DFT results

When Ga2AlSbAs2 (I-4m2) is calculated with optB88-vdW, the calculated smallest direct gap is 0.255 eV.